{"formula": "gas-phase dissociative ionization e⁻ + HfCp2F → HfCp2⁺ + F + 2 e⁻", "xc": "PBE0-D3(BJ)//ωB97X-D3(BJ)", "remark": "not checked against measurements", "thermochemical threshold energy at 0 K [eV]": 11.96}
{"formula": "the gas-phase ion-pair formation e⁻ + TiF4(NH3) → TiF3(NH3)⁺ + F⁻ + e⁻", "xc": "B2GP-PLYP-D3(BJ)//ωB97X-D3(BJ)", "remark": "not checked against measurements", "thermochemical threshold energy at 0 K [eV]": 9.24}